At the DD-PBE0 on HSE06 geometries level, an Y substitutional on Al paired with a Be substitutional on Al (Y(Al)–Be(Al)) in 2H-aluminum nitride (charge 0, spin 1/2, about C1 symmetry, nucleus: N with 4 Al at 1.85 to 1.90 Å, 2.83 Å from the atom with the most spin) shows an isotropic hyperfine parameter A_iso of ¹⁴N of 0.89 MHz, an axial part b of the ¹⁴N hyperfine interaction (A∥ = a_iso + 2b) of 1.57 MHz, a ¹⁴N nuclear quadrupole coupling constant of -0.25 MHz and a spin-up minus spin-down electron count in the atom's Voronoi cell of 0.025 electrons.